DFT results

formula; system; theory; remark; result
bare W(110) surface; "reaction MoCl5 → MoCl4* + Cl* at a full inhibitor layer of phenol (bound by phenol → C6H5O* + ½ H2; 2.7 per nm²), lateral cell area 1.48 nm², under 10 Pa of gas"; transition-state theory on r²SCAN+rVV10; "not checked against measurements; a higher saddle may lie on the way; other bonds change too; the inhibitors move aside, over an unknown barrier; the product can fall back, so it assumes a further step that takes 1 s; with estimated vibrations"; "log10 of the net rate per site in s⁻¹, ignoring competing reactions (250 °C) 0.4; log10 of the net rate per site in s⁻¹, ignoring competing reactions (400 °C) 0.5; log10 of the net rate per site in s⁻¹, ignoring competing reactions (550 °C) -1.3"
non-crystalline HfO2 with 6.7 surface OH groups per square nanometer; "reaction [C6H6O3P]* + HfCl4 → Cl* + [C6H6O3P]HfCl3* at a full inhibitor layer of phenylphosphonic acid (bound by PhPO3H2 + OH* → PC6H5O3* + H* + H2O; 3.3 per nm²), lateral cell area 1.19 nm², under 10 Pa of gas"; transition-state theory on HSE06-D3(BJ)//r²SCAN+rVV10; "not checked against measurements; from a constrained structure, not a true saddle; in the adsorbed product the ligand only bridges to the surface; one patch of a glass that a learned potential made; the product can fall back, so it assumes a further step that takes 1 s; the top may be a constrained point on the way into the layer; the top of the way in, as none of the reaction's own was located; with estimated vibrations"; "log10 of the net rate per site in s⁻¹, ignoring competing reactions (150 °C) 2.3; log10 of the net rate per site in s⁻¹, ignoring competing reactions (250 °C) -0.8; log10 of the net rate per site in s⁻¹, ignoring competing reactions (350 °C) -3.0"